DFT results

Calculations on Hf0.5Zr0.5O2 + 6.25 at.% Ga (cation basis), orthorhombic Pbca, antipolar, with 1.56% of O sites empty to balance the dopant charge (epitaxial constraint: polar phase (111), biaxial strain -2%, orientation of lowest energy for this phase, 1 SQS, Hf15Zr15Ga2O63) with GGA-PBEsol (remark: not checked against measurements) yield a shortest axis of the pseudocubic unit cell of 4.960 Å, an intermediate edge length of the pseudocubic cell of 5.028 Å and a longest pseudocubic lattice constant of 5.182 Å. Calculations on wurtzite Al0.75Sc0.25N with Si on 6.25% of the cation sites and compensating vacancies on 2.08% of the cation sites ((0001) film at -3% biaxial strain, one quasi-random Al32Sc12Si3N48 cell, single domain) with DFT-LDA (remark: not checked against measurements) yield an e33 of 1.58 C/m², an e31 of -0.76 C/m², an e15 of -0.57 C/m² and an e31,f of -1.44 C/m². Calculations on an F atom (in F4HMoO; bonded to Mo) of the adsorbed product of the step O-MoF5* + H2O → O-MoF4(OH)* + HF (earlier: MoF6 binds at O-H and loses F as HF) on hydroxyl-terminated α-Al2O3(0001) at a bridging OH coverage of 15.3 nm⁻² (0.73 nm⁻² coverage) with r2SCAN ΔSCF on r2SCAN+rVV10 geometries (remark: its lab check passed, but had no case like this; the product may have lower forms; less sure, as electrons probably drifted into a level that the hole pulls down) yield a binding energy Eb of the fluorine 1s level with respect to the vacuum level of the surface without adsorbates (calibrated to one measured line) of 688.77 eV. With GGA-PBEsol, we obtain for Ni_6/TiN(111)-Ti (clean surface, Ti-terminated) (adsorbed without reacting with the surface) (remark: the same calculation in r2SCAN+rVV10 missed its lab check; the slab's magnetism may be an artefact) an energy of the heaped or upright form less the flat-lying form of 1.99 eV. Calculations on Au substituting for Nb at the unstable stacking fault for 1/2[1-11] slip on (110) in cubic Nb [No. 229] with r²SCAN (remark: not checked against measurements) yield an E_seg at the site nearest the fault plane, negative for binding of 0.212 eV, a segregation energy at the lowest-energy site near the fault (negative = bound) of 0.072 eV and a change in fault energy per 1% of sites, estimated for a dilute random solid solution of 20.5 mJ/m². Calculations on an O atom (bonded to 2 In and 2 Zn; 2.56 Å from the defect) at an O vacancy (charge +2; the missing O was bonded to 1 In and 3 Zn; nearest metals Zn at 1.9 Å, In at 2.6 Å, Zn at 2.7 Å, Zn at 2.7 Å and Zn at 3.1 Å) in amorphous In-Zn-O with In:Zn = 1:3 with r²SCAN (remark: such values missed their lab check; a learned potential made the glass; the sign means little, as η is near 1) yield a C_Q(¹⁷O) of -2.45 MHz and an EFG asymmetry parameter η of 0.99. With RPBE, we obtain for the hcp-Ti(0001)/bcc-Mo(110) interface (the lowest in energy of 3 small samples, listed from the bottom up, matched at 14:15 surface cells, strained by up to 0.7%, close-packed rows parallel, with about 50% of the atoms exchanged at random between the two interfacial planes) (remark: the same calculation in r2SCAN missed its lab check; the mixing is imposed, and needn't be stable) a work of adhesion of molybdenum on titanium, including the energy of demixing of 4.71 J m-2. With ωB97M-V//ωB97X-D3(BJ), we obtain for the gas-phase dissociation HfCl3(OH)⁻ → HfCl3⁻ + OH (remark: not checked against measurements) a dissociation energy D_0 of 5.11 eV. Calculations on the reaction SiH4* + Br* → SiH3* + HBr* on Mo(110) precovered with 6.2 Br per nm² (1.12 nm² cell) with optB88-vdW//rev-vdW-DF2 (remark: not checked against measurements; an adsorbed state may be short-lived; it may split as it lands) yield a reaction energy for separately adsorbed reactants and products of 1.38 eV. With r2SCAN on r2SCAN+rVV10 geometries, we obtain for a C atom (in C3H8HfN; bonded to 3 H and C) of the adsorbed product of the step O-H* + (O)2Hf(NEtMe)2* → (O)3Hf(NEtMe)* + HNEtMe (earlier: Hf(NEtMe)4 binds at O-H and loses NEtMe as HNEtMe, then the grafted group loses NEtMe as HNEtMe to another O-H) on hydroxylated monoclinic HfO2(-111), with 2.3 terminal OH and 2.3 bridging OH per nm² (coverage 0.76 per nm²) (remark: the product may have lower forms) a net Bader charge of the carbon atom in the ground state of 0.05 e, a net Bader charge of the core-ionized carbon atom, core-hole charge included of -1.11 e and a screening electrons gained by the adsorbate with the core hole (Bader count, which overstates charge transfer) of 0.13. Calculations on the reaction Hf-O + NH3 → Hf-NH2 + H-O of one molecule with one Hf-O bond in a-HfSiO4 (for the bond with the lowest-lying transition state identified) with r2SCAN on r2SCAN+rVV10 geometries (remark: barely checked against measurements; a learned potential made the glass; probably about 0.2 eV too low, to judge by coupled cluster on molecules; the search is unsure in glasses with a metal; the attacked bond doesn't fully break; includes the molecule's move from another atom, where it may react more easily) yield an E_act with respect to the molecule's most favorable state next to the bond of 0.43 eV. Calculations on NHN* on Ni(111) with rev-vdW-DF2 yield an adsorbate net charge from Bader charge analysis of -0.47 e, a ΔΦ (after minus before adsorption) at one adsorbate per 0.85 nm² of -0.25 eV and a highest harmonic vibrational frequency of the adsorbate of 3198 cm^-1.